orthorhombic Dy<sub>2</sub>TeSe<sub>2</sub>(301) (space group #62) by r2SCAN+rVV10 → surface energy 0.75 J m-2
PbZr2O2 (space group I4/mmm), (102) surface by r²SCAN → surface energy 1.02 J m-2